Relaxed structures from a DFT study of interstitial F at the (110) twin boundary in MnP-type NiSi

They can include metastable forms and reference structures, such as a clean host or a free molecule. Learned potentials proposed many of the starting structures, and made any amorphous part.

A slab (FNi72Si72), relaxed in r2SCAN with the first 24 atoms held:
145
Lattice="5.5689 6.1081 0 -5.5689 6.1081 0 0 0 37.12" pbc="T T F"
Si -1.821 2.359 17.306
Si -1.821 8.467 17.306
Ni 0.339 1.717 17.931
Ni -2.386 4.613 17.909
Ni 3.183 4.613 17.909
Ni 0.339 7.825 17.931
Si 1.032 3.9 18.268
Si 1.032 10.008 18.268
Si -3.737 6.305 18.835
Si 1.832 6.305 18.835
Ni -0.304 5.476 19.248
Ni -3.089 8.527 19.225
Ni 2.48 8.527 19.225
Ni -0.304 11.584 19.248
Si -0.96 3.261 19.644
Si -0.96 9.369 19.644
Si -1.754 6.962 20.218
Si 3.815 6.962 20.218
Ni -2.452 4.786 20.535
Ni 3.117 4.786 20.535
Ni 0.395 1.574 20.56
Ni 0.395 7.682 20.56
Si -4.607 5.432 21.175
Si 0.962 5.431 21.175
Si -1.678 5.715 6.49
Si 3.891 5.715 6.491
Ni 0.267 0.666 6.888
Ni -2.466 3.628 6.942
Ni 3.103 3.628 6.942
Ni 0.267 6.774 6.888
Si 0.972 2.783 7.089
Si 0.972 8.891 7.089
Si -3.854 5.219 7.542
Si 1.714 5.219 7.543
Ni -3.097 7.356 8.02
Ni 2.472 7.356 8.02
Ni -0.347 4.449 8.071
Ni -0.347 10.557 8.071
Si -0.967 6.74 8.691
Si 4.603 6.74 8.692
Si -1.86 2.969 8.978
Si -1.86 9.077 8.978
Ni 0.361 2.301 9.464
Ni -2.452 5.244 9.476
Ni 3.117 5.244 9.476
Ni 0.361 8.409 9.463
Si 0.935 4.536 9.973
Si 0.935 10.644 9.973
Si -3.681 6.993 10.336
Si 1.888 6.993 10.336
Ni 2.45 3.13 10.918
Ni -0.332 6.241 10.872
Ni 5.237 6.241 10.873
Ni 2.45 9.238 10.918
Si -0.926 2.394 11.379
Si -0.926 8.503 11.379
Si -1.857 4.844 11.763
Si 3.712 4.844 11.763
Ni 0.348 4.104 12.251
Ni -2.438 7.095 12.316
Ni 3.131 7.095 12.316
Ni 0.348 10.212 12.25
Si -4.627 6.37 12.77
Si 0.942 6.37 12.77
Si 1.856 2.697 13.176
Si 1.856 8.806 13.177
Ni -0.329 1.974 13.664
Ni -3.115 4.958 13.698
Ni 2.454 4.958 13.698
Ni -0.329 8.082 13.664
Si -0.924 4.232 14.151
Si -0.923 10.34 14.15
Si -1.835 6.657 14.597
Si 3.734 6.657 14.597
Ni -5.215 5.936 15.037
Ni 0.354 5.936 15.036
Ni -2.43 2.811 15.075
Ni -2.43 8.919 15.074
Si 0.942 2.056 15.608
Si 0.942 8.164 15.608
Si -3.677 4.533 15.966
Si 1.892 4.532 15.966
Ni -0.319 3.791 16.379
Ni -0.319 9.899 16.378
Ni -3.121 6.76 16.514
Ni 2.447 6.759 16.513
Si -0.886 6.076 16.999
Si 4.683 6.076 17
Si 1.896 3.037 21.461
Si 1.899 9.142 21.462
Ni -0.345 3.724 21.951
Ni -0.338 9.827 21.952
Ni -3.104 6.861 22.112
Ni 2.465 6.858 22.122
Si -0.887 1.495 22.515
Si -0.893 7.598 22.507
Si -1.845 5.126 22.872
Si 3.737 5.126 22.851
Ni -2.429 2.903 23.422
Ni -5.209 5.891 23.416
Ni 0.347 5.883 23.41
Ni -2.432 9.008 23.42
Si 0.957 3.612 23.845
Si 0.965 9.731 23.849
Si -3.687 7.309 24.364
Si 1.855 7.321 24.358
Ni -0.318 1.929 24.774
Ni -3.116 5.048 24.814
Ni 2.445 5.066 24.761
Ni -0.332 8.057 24.754
Si -0.94 5.815 25.32
Si 4.617 5.803 25.303
Si -1.848 3.332 25.671
Si -1.857 9.46 25.67
Ni 0.342 4.076 26.08
Ni 0.349 10.197 26.09
Ni -2.416 7.208 26.283
Ni 3.111 7.19 26.281
Si 0.961 1.85 26.738
Si 0.894 7.969 26.734
Si 1.75 5.516 27.015
Si -3.767 5.536 27.103
Ni 5.251 6.217 27.497
Ni 2.483 3.295 27.602
Ni -0.36 6.249 27.609
Ni 2.438 9.435 27.55
Si -0.903 4.01 28.048
Si -0.897 10.075 28.037
Si 3.873 7.772 28.437
Si -1.838 7.705 28.599
Ni 3.15 5.555 28.709
Ni -2.418 5.522 28.89
Ni 0.505 2.372 28.973
Ni 0.383 8.414 28.972
Ni 0.789 10.859 29.449
Si 0.969 6.243 29.553
Si 1.931 3.958 29.855
Si -2.98 3.607 29.972
Ni 4.937 6.593 30.128
Si -3.92 6.809 30.108
Ni -0.301 4.486 30.157
Ni 2.614 7.563 30.236
Si -1.287 10.605 30.529
Si -1.01 2.505 30.966
F -3.335 7.054 31.587
